DFT results

Compound & Case & Method & Remark & Theoretical mean energy of the Ce f level in the gap (above the valence band edge) [eV] & Theoretical bottom of the Ce f level in the gap (above the valence band edge) [eV] & Theoretical top of the Ce f level in the gap (above the valence band edge) [eV] & Filling of the Ce f level in the gap [%] & Share on Ce of the Ce f level in the gap [%] \\
\hline
rutile-phase GeO2 (space group P42/mnm) with 4.17% of the Ge atoms replaced by Ce (1.5×10²¹ cm⁻³) & periodic array of neutral dopants, undoped r2SCAN lattice, site symmetry mmm, no SOC & TASK on r2SCAN geometries & not checked against measurements; another form is close in energy, and other methods may prefer it & 3.08 & 2.87 & 3.22 & 0.0 & 98 \\